Simulation summary

Within HSEsol, the RhAsTe (0 0 1) surface (P2₁3, #198) (6.2 Å thick layer) is found to have an ionization energy of 5.22 eV.
the SnGe₄Se₂Te₃ (11-20) surface (R3m, #160) (4.1 Å thick layer) was studied in MS-PBEl, where its ionization energy equals 4.69 eV.
Within HISS, the (100) surface of BeCN2 (I-4m2) (5.9 Å film) is found to have an ionization energy of 7.32 eV.
Within vdW-DF-C09, a neutral Zr monovacancy in a sheet of HfZrSSe₃ (48-atom simulation cell) is found to have an ionization energy of 6.07 eV.
Within HISS, the (001) surface of NaAlSe2 (C2/m) (11.3 Å film) is found to have an ionization energy of 7.22 eV.
Within TM, a freestanding sheet of Nb₃TeI₇ (P3m1, #156) (thickness 1 layer) (remark: doubtful) is found to have an ionization energy of 4.78 eV.
Within TASK, the (010) surface of HgTl2SnI4 (C2/m) (11.6 Å film) is found to have an ionization energy of 5.49 eV.
the CsNaHgTe₂ (1 0 0) surface (I-4m2, #119) (9.5 Å thick layer) was studied in DFT-r2SCAN, where its ionization energy equals 4.29 eV.
Within DFT-HSE06, the CuBiS₂ (11-20) surface (R-3m, #166) (4.2 Å thick layer) is found to have an ionization energy of 5.84 eV.
Within HSE03+SOC, the (010) surface of RbSr2TaO5 (Immm) (6.2 Å film) is found to have an ionization energy of 5.36 eV.
Within DFT-r2SCAN, the FeTa₂O₆ (0 1 0) surface (C2/m, #12) (3.8 Å thick layer) is found to have an ionization energy of 4.09 eV.
A freestanding sheet of As₂Se₃ (P-3m1, #164) (layer count 3) was studied in r2SCAN+D3(BJ), where its ionization energy equals 5.32 eV.
The (11-20) surface of Zn4S3Te (R3m) (5.9 Å film) was studied in DFT-r2SCAN, where its ionization energy equals 5.88 eV.
the VGaO₃ (10-10) surface (P6₃/mmc, #194) (8.2 Å thick layer) was studied in DFT-HSE06, where its ionization energy equals 6.17 eV.
the Cu₂HfSSe₂ (0 0 1) surface (C2/m, #12) (6.6 Å thick layer) was studied in DFT-PBEsol, where its ionization energy equals 4.33 eV.
the ordered Si₀.₅Ge₀.₂₅Sn₀.₂₅ (0 1 0) surface (Fmm2, #42) (H-terminated 14.5 Å slab) was studied in HISS, where its ionization energy equals 4.74 eV.
Within DFT-HSE06, the Sc₂Te₃ (0 1 0) surface (Immm, #71) (14.4 Å thick layer) is found to have an ionization energy of 5.31 eV.
Within PBEsol+D3, the (11-20) surface of KNaCd2Sb2 (P-3m1) (9.6 Å film) is found to have an ionization energy of 3.82 eV.
the B₃NPAs (0 1 0) surface (Cm, #8) (8.9 Å thick layer) was studied in DFT-r2SCAN, where its ionization energy equals 5.63 eV.
the CdHg₄STe₄ (0 1 0) surface (Imm2, #44) (11.3 Å thick layer) was studied in TASK, where its ionization energy equals 5.06 eV.
Within DFT-r2SCAN, the FrCuO₂ (1 0 0) surface (Cmcm, #63) (11.0 Å thick layer) is found to have an ionization energy of 3.61 eV.
The (11-20) surface of ScInN2 (P3m1) (7.1 Å film) was studied in DFT-r2SCAN, where its ionization energy equals 4.61 eV.
Within DFT (LDA), the YAgS₂ (1 1 0) surface (C2/m, #12) (11.5 Å thick layer) is found to have an ionization energy of 5.69 eV.
the SrAuP (1 0 0) surface (Immm, #71) (8.6 Å thick layer) was studied in DFT-PBEsol, where its ionization energy equals 3.64 eV.